Within DFT (PBEsol), Ag2HgSiSeTe3 (space group Cm) is found to have a formation energy from the elements of -0.10 eV atom⁻¹.
Experiment gives Hg2F2 (I4/mmm) a formation enthalpy of -485 kJ/mol (298 K). Within rev-vdW-DF2, HgF (dimercury difluoride) (space group F-43m) is found to have a formation energy from the elements of -0.87 eV atom⁻¹.